| Crystal | System | Theory | Remark | Result |
|---|---|---|---|---|
| amorphous SiO2 with a surface OH concentration of 4.1 × 10¹⁴ cm⁻² | etch step (*O)3Si(OH) + HBr(g) → (*O)3SiBr + H2O(g) (HBr replacing OH), at a site where one Si atom starts bonded to O at 1.59, O at 1.61, O at 1.64, O at 1.65 Å, 1.45 nm² cell | transition-state theory on RPBE//r²SCAN+rVV10 | r2SCAN+rVV10 missed its lab check on barriers; a lower path may exist; one patch of a glass that a learned potential made; one site of one small amorphous model; the surface is metastable, as it has a lower form | log10 r (r in s⁻¹ per free site) from the gas phase at 1 Torr, 25 °C -21.9; log10 r (r in s⁻¹ per free site) from the gas phase at 1 Torr, 250 °C -11.3; log10 r (r in s⁻¹ per free site) from the gas phase at 1 Torr, 600 °C -5.6 |
| Ru (0001), bare | (cyclopentadienyl)trimethoxohafnium adsorbed on a full inhibitor layer of bis(dimethylamino)dimethylsilane (bound by SiMe2(NMe2)2 → SiC6H17N2* + ½ H2; 1.9 per nm²), 1.57 nm² cell | transition-state theory on r²SCAN+rVV10 | not checked against measurements; with estimated vibrations | Arrhenius activation energy for molecular desorption (250 °C) 0.66 eV; log10(A_des / s⁻¹) for molecular desorption at 250 °C 18.3; log10 of the rate constant for non-dissociative desorption in s⁻¹ at 150 °C 10.4; log10 of the rate constant for non-dissociative desorption in s⁻¹ at 250 °C 11.9; log10 of the rate constant for non-dissociative desorption in s⁻¹ at 350 °C 13.0 |